[r2SCAN with independent particles and HSE06's gap, at long wavelengths] CaTiGeO5 (P21/c): Δn(ω→0) in the IPA = 0.138, static refractive index in the independent-particle approximation = 1.97
[r2SCAN+rVV10 with independent particles and HSE06's gap, at long wavelengths] AgCd2AlSe4 (I-42m): Δn(ω→0) in the IPA = 0.024, static refractive index in the independent-particle approximation = 2.45
[r2SCAN with independent particles and G0W0's gap, at long wavelengths] ordered Sr0.5Ca0.5Al2Se4 (P422): Δn(ω→0) in the IPA = 0.090, static refractive index in the independent-particle approximation = 2.19
[r2SCAN+rVV10 with independent particles and HSE06's gap, at long wavelengths] CsCuCdI6 (P2): Δn(ω→0) in the IPA = 1.392, static refractive index in the independent-particle approximation = 2.49
[r2SCAN with independent particles and HSE06's gap, at long wavelengths] AgMgF5 (C2/c): Δn(ω→0) in the IPA = 0.272, static refractive index in the independent-particle approximation = 1.84
[r2SCAN+rVV10 with independent particles and G0W0's gap, at long wavelengths] KReP2 (P63/mmc): Δn(ω→0) in the IPA = 0.930, static refractive index in the independent-particle approximation = 3.57
[r2SCAN with independent particles and HSE06's gap, at long wavelengths] SnO (Fm-3): Δn(ω→0) in the IPA = 0.000, static refractive index in the independent-particle approximation = 1.79 [expt.: SnO (P4/nmm): refractive index = 2.78 (at 589 nm)]
[r2SCAN+rVV10 with independent particles and HSE06's gap, at long wavelengths] Li2Sn2Te3 (R-3m): Δn(ω→0) in the IPA = 0.265, static refractive index in the independent-particle approximation = 4.00